| Compound | Space group | Method | Remark | m_h* (harmonic average over directions) [mₑ] |
|---|---|---|---|---|
| tetragonal MgAg2GeO4 | No. 82 | HISS | doubtful | 2.431 |